| Compound | Space group | Case | Theory | Remark | Result |
|---|---|---|---|---|---|
| ZrNbN | #129 | - | rSCAN | - | density of states within about 0.2 eV of the Fermi level 0.451 states/eV per atom |
| WMo2Se6 | #187 | - | GFN1-xTB (tight binding) | doubtful: it relaxed to a cell whose proportions differ from the given one's by over 8% | computed band gap 1.03 eV |
| V2PdAuS4 | #149 | - | DFT (PBEsol) | - | formation energy -0.80 eV/atom |
| W2ZnC | #166 | - | r2SCAN meta-GGA | - | density 14.22 g/cm³; mean distance to the nearest neighbour 2.299 Å; lattice constant a 2.901 Å; lattice constant c 21.40 Å; mean distance from the W site to its 3 nearest neighbours 2.130 Å |
| W2Mo2CrN5 | #156 | - | GAM | - | volume 9.9 Å³/atom |
| Ca4Hf3O10 | #139 | - | r2SCAN meta-GGA | - | density 6.102 g/cm³; mean distance to the nearest neighbour 2.146 Å; lattice constant a 4.063 Å; lattice constant c 28.21 Å; mean distance from the Ca site to its first shell of neighbours 2.804 Å |
| Lu2SbTe | #227 | - | DFT (PBEsol) | - | formation energy -1.11 eV/atom |
| Co2Rh3Al4 | #47 | - | DFT (PBEsol) | - | volume 15.9 Å³/atom |
| ordered LaCd0.5Zn0.5SbO | #115 | - | BEEF-vdW | - | volume 23.0 Å³/atom |
| RhSn2 | #225 | - | PET-MAD-S 1.6 (machine-learned potential) | - | bulk modulus 98 GPa |
| ordered Mg0.6Hg0.4S0.2Te0.8 | #160 | +1% strain applied along the [1-100] axis | r2SCAN meta-GGA | - | energy relative to the unstrained cell 0.412 meV/atom; uniaxial stress, positive in tension 0.412 GPa |
| InAl5P3Sb3 | P3m1 | - | HSE06 hybrid DFT | doubtful: it includes the strain energy of another functional's geometry | formation energy -0.35 eV/atom |